We ran HSE06 on r2SCAN+rVV10 geometries on Zr in place of Hf at the 180° domain wall on (100) in polar orthorhombic (Pca21) HfO2 (with the tetragonal pattern reversed and the polar layers in register, charge 0, defect at (0, 0, 0) of the non-polar parent's cell, one defect per 51 Å² of wall) (remark: not checked against measurements) and found that its binding energy to the wall (positive if they attract) is 0.027 eV and its size of its energy difference between the two domains is 0.001 eV.